Calculated properties

rhombohedral Y2Te3 (#166) by DFT-PBE -> density 5.05 g/cm^3, crystal binding energy relative to isolated atoms 4.51 eV/atom
triclinic Rb23Pb8Sc15O30 (#2) by r²SCAN+rVV10 -> density 4.52 g/cm^3, energy above the convex hull of competing phases 68 meV per atom, crystal binding energy relative to isolated atoms 4.92 eV/atom, DOS at E_F 0.05 per eV per atom
trigonal MnPb8O (#156) by DFT-r2SCAN -> density 10.51 g/cm^3, energy above the convex hull of competing phases 74 meV per atom, crystal binding energy relative to isolated atoms 3.17 eV/atom, DOS at E_F 0.39 per eV per atom
monoclinic NaY(CO3)2 (#3) by DFT-r2SCAN -> density 2.39 g/cm^3, energy above the convex hull of competing phases 51 meV per atom, crystal binding energy relative to isolated atoms 5.97 eV/atom
rhombohedral Li4Fe3AlO8 (#166) by r²SCAN+U -> density 4.10 g/cm^3, energy above the convex hull of competing phases 34 meV per atom
trigonal KTiO(BO3) (#143) by DFT-r2SCAN -> density 2.95 g/cm^3, energy above the convex hull of competing phases 59 meV per atom, crystal binding energy relative to isolated atoms 6.10 eV/atom
monoclinic KBePdF5 (#15) by DFT-r2SCAN -> density 3.66 g/cm^3, crystal binding energy relative to isolated atoms 4.26 eV/atom
orthorhombic perovskite TbScO3 by DFT-PBE -> density 6.65 g/cm^3, energy above the convex hull of competing phases 22 meV per atom
Cu3MnFeS4 (I-42m) by DFT-r2SCAN -> density 4.54 g/cm^3, energy above the convex hull of competing phases 36 meV per atom, crystal binding energy relative to isolated atoms 4.02 eV/atom
trigonal HfIrGe (#157) by DFT-r2SCAN -> density 14.93 g/cm^3, energy above the convex hull of competing phases 7 meV per atom, crystal binding energy relative to isolated atoms 6.68 eV/atom, DOS at E_F 0.44 per eV per atom
orthorhombic Sr4MnO5 (#47) by DFT-r2SCAN -> density 5.14 g/cm^3, energy above the convex hull of competing phases 17 meV per atom, crystal binding energy relative to isolated atoms 5.23 eV/atom, DOS at E_F 0.08 per eV per atom
KB2AsO6 (P1), no spin by DFT-r2SCAN -> density 3.24 g/cm^3, crystal binding energy relative to isolated atoms 5.41 eV/atom
CsI (Fm-3m) by r²SCAN+rVV10 -> density 3.82 g/cm^3, energy above the convex hull of competing phases 41 meV per atom, crystal binding energy relative to isolated atoms 2.88 eV/atom [experimental value: CsI (CsCl type, Pm-3m): density 4.5 g/cm³ (single crystal); CsI (Pm-3m): cohesive energy 2.68 eV per atom]
Ra3BiO3Br3 (R3m) by r²SCAN+rVV10 -> density 6.43 g/cm^3, energy above the convex hull of competing phases 45 meV per atom, crystal binding energy relative to isolated atoms 4.42 eV/atom
cubic CsAlF3 (#225) by DFT-r2SCAN -> density 4.09 g/cm^3, energy above the convex hull of competing phases 310 meV per atom, crystal binding energy relative to isolated atoms 4.41 eV/atom
hexagonal BaAg4Cd (#187) by DFT-r2SCAN -> density 8.04 g/cm^3, energy above the convex hull of competing phases 10 meV per atom, crystal binding energy relative to isolated atoms 2.62 eV/atom, DOS at E_F 0.38 per eV per atom
hexagonal CsRb2Bi (#186) by r²SCAN+rVV10 -> density 4.06 g/cm^3, energy above the convex hull of competing phases 33 meV per atom, crystal binding energy relative to isolated atoms 1.73 eV/atom
orthorhombic Na2CdO2 (#60) by DFT-PBEsol -> density 4.32 g/cm^3
tetragonal EuAsO4 (#88) by DFT-r2SCAN -> density 6.60 g/cm^3, energy above the convex hull of competing phases -162 meV per atom, crystal binding energy relative to isolated atoms 5.04 eV/atom
orthorhombic ZrVSi (#62) by DFT-PBE -> density 5.74 g/cm^3, energy above the convex hull of competing phases 30 meV per atom, crystal binding energy relative to isolated atoms 6.11 eV/atom, DOS at E_F 0.77 per eV per atom
orthorhombic (BrCl)(ICl) (#39) by r²SCAN+D4 -> density 3.61 g/cm^3, energy above the convex hull of competing phases 112 meV per atom
MgGaBiTe (Pmm2) by r²SCAN+rVV10 -> density 5.51 g/cm^3, energy above the convex hull of competing phases 36 meV per atom, crystal binding energy relative to isolated atoms 2.95 eV/atom, DOS at E_F 0.00 per eV per atom
tetragonal NaAl3P2S2 (#115) by DFT-r2SCAN -> density 2.19 g/cm^3, energy above the convex hull of competing phases 40 meV per atom, crystal binding energy relative to isolated atoms 4.11 eV/atom
monoclinic Pb2WO5 (#12) by r²SCAN+U -> density 7.98 g/cm^3, energy above the convex hull of competing phases 7 meV per atom
TaCo3 (R-3m) by DFT-r2SCAN -> density 12.54 g/cm^3, energy above the convex hull of competing phases 21 meV per atom, crystal binding energy relative to isolated atoms 5.62 eV/atom, DOS at E_F 0.75 per eV per atom [experimental value: TaCo3 (α, Cu3Au type, Pm-3m): density 12.25 g/cm³ (X-ray density, metastable phase, X-ray diffraction)]
hexagonal Zr3Ti2Si3 (#193) by DFT-r2SCAN -> density 5.38 g/cm^3, crystal binding energy relative to isolated atoms 5.95 eV/atom, DOS at E_F 0.431 per eV per atom
SnWO4 (Cmcm) by r²SCAN+U -> density 5.50 g/cm^3, energy above the convex hull of competing phases 164 meV per atom
Sr2Mn2AgAs3 (P3m1) by DFT-r2SCAN -> density 5.30 g/cm^3, energy above the convex hull of competing phases 31 meV per atom, crystal binding energy relative to isolated atoms 3.59 eV/atom, DOS at E_F 0.02 per eV per atom
tetragonal Li4Cu4O5 (#107) by DFT-r2SCAN -> density 4.45 g/cm^3, energy above the convex hull of competing phases 104 meV per atom, crystal binding energy relative to isolated atoms 4.00 eV/atom, DOS at E_F 0.08 per eV per atom
AlSb (F-43m) by DFT-r2SCAN -> density 4.19 g/cm^3, energy above the convex hull of competing phases -270 meV per atom, crystal binding energy relative to isolated atoms 3.34 eV/atom [experimental value: density 4.26 g/cm³ (cubic, 298 K), cohesive energy 3.6 eV per atom]
orthorhombic Sr5Cr4O9 (#71) by DFT-r2SCAN -> density 5.22 g/cm^3
hexagonal LiPbBiCl6 (#174) by r²SCAN+rVV10 -> density 5.22 g/cm^3, energy above the convex hull of competing phases 113 meV per atom, crystal binding energy relative to isolated atoms 3.07 eV/atom